Formula  Symmetry  System  Method  Calculated band gap Eg [eV]  lab value
LaPtZn2  R3m  -  HSE12s  0.00  -
Pb3Mg3Se5Te  P3m1, no. 156  lattice fixed to that of Cd3Mg3Se5Te  HSE06  1.25  -
2H-WSe2  P63/mmc, no. 194  uniaxial strain ∥ [11-20]: -0.5%  rev-vdW-DF2  0.97  unstrained WSe2 (P63/mmc): band gap 1.2 eV (indirect)
CsLi2F3  Immm, no. 71  -  GW (G₀W₀@r²SCAN)  11.10  -
Ba2SrCaAu  P4/mmm, no. 123  -  r²SCAN+SOC  0.00  -
In3GaAs3Sb  Pm, no. 6  uniaxial strain ∥ [001]: -0.75%  HSE06  0.00  -
Ca2LaTaO6  R-3  +1.6% biaxial strain in the (0001) plane  HSE06  4.87  -
MgHg2S3  Cmc21, no. 36  -  evGW0@r²SCAN  1.79  -